Simulation summary

We ran RPBE//r2SCAN+rVV10 on the reaction Al(CH3)3(g) + H* → Al(CH3)2* + CH4(g) (exchange with a surface group; the molecule's C atom bonds to the surface group's H atom, and the rest of the molecule stays on the surface) at a surface Ga atom on hydrogen-terminated GaN(0001) surface (0.75 ML H coverage, 1.05 nm² surface cell) (remark: not checked against measurements; other bonds change too) and found that its activation barrier (from the start of the path) is 1.73 eV, its transition-state energy (relative to the separated reactants) is 1.46 eV and its reverse barrier (from the adsorbed products) is 2.31 eV.
When w-ZnO:Mg with Mg at 16.7% of cation sites (zero stress, one Zn$_{40}$Mg$_{8}$O$_{48}$ SQS supercell, coherent switching path through the planar layered-hexagonal structure) is calculated with r2SCAN+rVV10, the volume per cation site (at the transition state) is 22.43 Å³, the c/a ratio (at the transition state) is 1.309 and the calculated band gap (at the transition state) is 1.7 eV.
When the splitting of a free SeO(OH)$_{2}$ molecule into neutral Se(OH)$_{2}$ and O fragments is calculated with ωB97M-V//ωB97X-D3(BJ) (remark: not checked against measurements), the bond dissociation energy at 0 K is 4.03 eV.
We ran r2SCAN on a regular Si-Si bond with added H and NH2 near the interface of SiO2 on Si(001) (model 2) (1.9 Å from interface 1 on the Si side) (remark: one site in one model; a lower structure may be missing; not checked against measurements) and found that its binding energy (positive if bound) relative to a free H atom and a free NH2 radical (charge 0 before and after) is 4.79 eV, its binding energy (positive if bound) relative to a free H atom and a free NH2 radical (Fermi level at the VBM of Si) is 4.79 eV, its binding energy (positive if bound) relative to a free H atom and a free NH2 radical (Fermi level at mid-gap of Si) is 4.79 eV and its binding energy (positive if bound) relative to a free H atom and a free NH2 radical (Fermi level at the CBM of Si) is 4.79 eV.
We ran r2SCAN on P at the Σ7 (321)[-111] symmetric tilt grain boundary in fcc Rh (one solute atom per 0.81 nm²) (remark: only its sign was checked against measurements; the host has moments that may be an artifact) and found that its Rice-Wang change in the work of separation per solute atom (negative if embrittling) (solute left where the cleavage finds it) is -0.86 eV and its change in the work of separation per area (solute left where the cleavage finds it) is -0.17 J/m².
We ran optB88-vdW//r2SCAN+rVV10 on the reaction NMe3 → C3H8N* + H* (by C-H scission, with the H going to the surface's N; NMe3 = trimethylamine) on bare TiN(100) slab (supercell area of 1.16 nm²) (remark: not checked against measurements) and found that its reaction energy (from the separated reactants to the adsorbed products) is 0.39 eV.
When Al(CH3CH(CH2)CH3)Cp adsorbed on Al-terminated RuAl(100) is calculated with rev-vdW-DF2, the net Bader charge on the adsorbate is -1.11 e, the work function change on adsorption (one adsorbate per 1.61 nm²) is -0.04 eV and the highest harmonic wavenumber of the adsorbate is 3072 cm-1.
When the reaction Ru(acac)2(CO)2(g) + 2 SiH4(g) → Ru(s) + 2 SiH3OC(CH3)(CHC(CH3)(O))(g) + 1/2 C2H4(g) + CO2(g) (acac: acetylacetonate) is calculated with rev-vdW-DF2 (remark: this method missed its lab check, putting depositions too far uphill), the electronic reaction energy is -0.96 eV, the reaction free energy with each gas at 1 bar (200 °C) is -1.27 eV, the reaction free energy with each gas at 1 bar (300 °C) is -1.36 eV and the reaction free energy with each gas at 1 bar (400 °C) is -1.46 eV.